DFT results

At the PBEsol level, Mg₂BiN (R3̄m, #166) shows a formation energy from the elements of -0.57 eV/atom.

According to r2SCAN, V₂CuPd₅ (I4/mmm, #139) has a formation energy from the elements of -0.20 eV/atom.

According to HSE06, Y₂IrSi (Amm2, #38) has a formation energy from the elements of -0.97 eV/atom.

At the PBEsol level, CuGaSnTe₄ (I4̄, #82) shows a formation energy from the elements of -0.17 eV/atom.

According to PET-MAD-S 1.6 (machine-learned potential), Zr₆Ga₂P (P6̄2m, #189) has a formation energy from the elements of -0.75 eV/atom.

According to r2SCAN, HgZnS2 (P3m1) has a formation energy from the elements of -0.57 eV/atom.

At the LDA level, YNiP2 (I-4m2) shows a formation energy from the elements of -1.17 eV/atom.

According to r2SCAN, Ti₅Ga (Cmmm, #65) (remark: doubtful: it includes the strain energy of another functional's geometry) has a formation energy from the elements of -0.20 eV/atom.

At the PET-MAD-S 1.6 (machine-learned potential) level, SrBaNI (P3̄m1, #164) shows a formation energy from the elements of -1.38 eV/atom.

According to RPA@r²SCAN, As₂Se₃ (P3̄m1, #164) has a formation energy from the elements of -0.08 eV/atom. In the lab, As2Se3 (phase not stated) shows a formation enthalpy of -24.5 kcal/mol (298 K).

According to SevenNet-0 (machine-learned potential), MgHg₅SSe₅ (Cm, #8) has a formation energy from the elements of -0.32 eV/atom.

According to PET-OMat-S (machine-learned potential), NbRu₂ (P6₃/mmc, #194) has a formation energy from the elements of 0.07 eV/atom.

According to LDA, TiSn₃S₆Te₂ (P3m1, #156) has a formation energy from the elements of -0.58 eV/atom.

At the r2SCAN level, ZnTiO₃ (Cmc2₁, #36) shows a formation energy from the elements of -2.60 eV/atom. As measured, ZnTiO3 (R-3) has a formation enthalpy of -309.1 kcal/mol (298 K).

According to PET-OMAD-S (machine-learned potential), RbAgSc₂S₄ (P6̄m2, #187) has a formation energy from the elements of -1.49 eV/atom.

According to LDA, Ga3AlO6 (R-3) (remark: doubtful: it includes the strain energy of another functional's geometry) has a formation energy from the elements of -2.52 eV/atom.

According to r2SCAN, TaRhCu₄ (F4̄3m, #216) has a formation energy from the elements of -0.15 eV/atom.

According to PET-MAD-S 1.6 (machine-learned potential), In₃PAsSb (Imm2, #44) has a formation energy from the elements of -0.30 eV/atom.

According to r2SCAN, Ba₃BiO (Pm3̄m, #221) has a formation energy from the elements of -1.72 eV/atom.

At the PET-OMAD-S (machine-learned potential) level, In₅Ga₂P₇ (I4̄m2, #119) shows a formation energy from the elements of -0.24 eV/atom.

At the LDA level, Sc2InC (R-3m) (remark: doubtful: it includes the strain energy of another functional's geometry) shows a formation energy from the elements of -0.60 eV/atom.

At the r2SCAN level, La₂Se₃ (C2/m, #12) shows a formation energy from the elements of -2.27 eV/atom. When La2Se3 (I-43d) is measured, the formation enthalpy is -933.5 kJ/mol.

At the PBEsol level, ZnGaPS (R3m, #160) shows a formation energy from the elements of -0.60 eV/atom.

At the PBEsol level, cubic Hf₃N₄ (I4̄3d, #220) shows a formation energy from the elements of -1.71 eV/atom.